Al3 Ir1 (100) [P4₂/mnm], 13.1 Å thick | HSE06 | D(E) averaged from about 0.2 eV below to about 0.2 eV above EF: 0.240 states/eV per atom